First-principles data

ωB97X-D3(BJ) predicts that gaseous GeMe3F⁺ (doublet, cation of: fluorotrimethylgermane) has a minimum Ge–C distance between central atom and ligand of 1.910 angstrom, a max. central atom-ligand distance d(Ge-C) of 2.289 angstrom, a Ge–F distance of 1.712 angstrom, a minimum bond angle θ(C–Ge–C) of 101 °, a largest carbon–germanium–carbon bond angle of 130 ° and a C-Ge-F bond angle (min.) of 94 °. ωB97X-D3(BJ) predicts that gaseous GeMe3(NSi2H6)⁺ (doublet, cation of: (disilylamino)trimethylgermane) has a minimum Ge–C distance between central atom and ligand of 1.929 angstrom, a max. central atom-ligand distance d(Ge-C) of 1.935 angstrom, a Ge–N distance of 1.966 angstrom, a minimum bond angle θ(C–Ge–C) of 115 °, a largest carbon–germanium–carbon bond angle of 116 ° and a C-Ge-N bond angle (min.) of 102 °. ωB97X-D3(BJ) gives gaseous GeMe3(OPh)⁻ (doublet, anion of: trimethyl(phenoxy)germane) (remark: the ion is at best metastable) a minimum Ge–C distance between central atom and ligand of 1.982 angstrom, a max. central atom-ligand distance d(Ge-C) of 2.044 angstrom, a Ge–O distance of 2.364 angstrom, a minimum bond angle θ(C–Ge–C) of 101 °, a largest carbon–germanium–carbon bond angle of 107 ° and a C-Ge-O bond angle (min.) of 85 °. PBE0-D3(BJ) predicts that gaseous Ge(C5Me5)2 has a shortest Ge-C distance, centre to ligand of 2.410 angstrom, a longest Ge–C distance from central atom to ligand of 2.637 angstrom, an intrinsic atomic orbital partial charge on the central germanium of 0.53 e and a Bader charge of the central Ge atom of 0.83 e. PBE0-D3(BJ) gives gaseous GeCpMe3 a shortest Ge-C distance, centre to ligand of 1.951 angstrom, a longest Ge–C distance from central atom to ligand of 3.609 angstrom, an intrinsic atomic orbital partial charge on the central germanium of 1.04 e and a Bader charge of the central Ge atom of 1.60 e. PBE0-D3(BJ) gives gaseous GeCpCl3 a shortest Ge-C distance, centre to ligand of 1.958 angstrom, a longest Ge–C distance from central atom to ligand of 3.584 angstrom, a shortest Ge-Cl distance, centre to ligand of 2.123 angstrom, a longest Ge–Cl distance from central atom to ligand of 2.138 angstrom, an intrinsic atomic orbital partial charge on the central germanium of 1.04 e and a Bader charge of the central Ge atom of 1.85 e. ωB97X-D3(BJ) gives gaseous GeMe2(iPr)⁻ (singlet, anion of: isopropyldimethylgermanium) a minimum Ge–C distance between central atom and ligand of 2.041 angstrom, a max. central atom-ligand distance d(Ge-C) of 2.049 angstrom, a minimum bond angle θ(C–Ge–C) of 95 ° and a largest carbon–germanium–carbon bond angle of 96 °. ωB97X-D3(BJ) gives gaseous GeMe2(CF3) (name: dimethyl(trifluoromethyl)germanium) a minimum Ge–C distance between central atom and ligand of 1.953 angstrom, a max. central atom-ligand distance d(Ge-C) of 2.021 angstrom, a minimum bond angle θ(C–Ge–C) of 105 ° and a largest carbon–germanium–carbon bond angle of 113 °.